Simulation summary

According to HSE06, CsLiTeBr5Cl (space group P1) (remark: doubtful: it includes the strain energy of another functional's geometry) has an energy relative to the composition-weighted average of CsLiTeCl6 and CsLiTeBr6 in their P312 forms of 0.055 meV per atom.